First-principles data

CsPbNpO₆ (cesium lead neptunium oxide) [#74] by r2SCAN -> calculated minimum direct energy gap 1.24 eV, calculated band gap with SOC 0.85 eV
Eu₂MnH₆ (europium manganese hydride) [#225] by r2SCAN -> 5d-projected electron count per Eu site in the occupied bands 1.5, occupied Eu 5d band centre relative to the VBM -4.25 eV, 4f-projected electron count per Eu site in the occupied bands 6.8, occupied Eu 4f band centre relative to the VBM -0.18 eV, 3d-projected electron count per Mn site in the occupied bands 6.0, occupied Mn 3d band centre relative to the VBM -1.85 eV